Simulation summary

ωB97M-V/SMD//B3LYP-D4 gives the third transition state in the aqueous cleavage of the Ti-O bond of Ti(OSiH3)2(OH)-OSiH3 (a cluster model of a silicate of Ti) by HF with H3O⁺ (3 further explicit waters, etchant at 1 mol/L, its parts already together, a path on which the metal first binds the new group; at this point: Ti-O breaks) an IAO-derived charge of the titanium center of 1.56 e and an IAO partial charge of the leaving oxygen atom of -0.89 e.